| formula | space group | functional | remark | volume [Å³ per atom] |
|---|---|---|---|---|
| I6Li2Re | P-31m | rVV10 | not the ground state | 32.8 |
| CaO3 | Aea2 | r²SCAN | - | 12.1 |
| Hf2MoSi2 | P4/mbm | GGA-PBEsol | - | 16.3 |
| F5GaGe | C2/c | r²SCAN | - | 13.3 |
| Ag2Ga2Mg2Zr | C2/m | PET-MAD-S 1.6 (machine-learned potential) | - | 18.9 |
| Br5Fr4Rb | Immm | r²SCAN | - | 50.0 |
| AlGaIn2S2SeTe | Pm | PET-OMAD-S+D3(BJ) (machine-learned potential) | - | 22.2 |
| SZn2Zr4 | C2/m | PET-OMAD-S (machine-learned potential) | - | 18.9 |
| FeP4Ru3 | C2 | r²SCAN | - | 13.1 |
| N2TeZr2 | P-3m1 | HSE | - | 16.5 |
| As2O6Pd | P-31m | r²SCAN | - | 10.5 |
| MgSe2 | C2/m | r²SCAN | doubtful: it relaxed to a cell whose proportions differ from the given one's by over 8% | 24.8 |
| Mg3S5SeZn3 | Cm | r²SCAN | - | 21.6 |
| Hf2TiGe2 | P4/mbm | HISS | - | 17.7 |
| ZrPd2In | P4/mmm | PET-MAD-S 1.6 (machine-learned potential) | - | 18.5 |
| GeHf4Si3V4 | Amm2 | r²SCAN | - | 16.0 |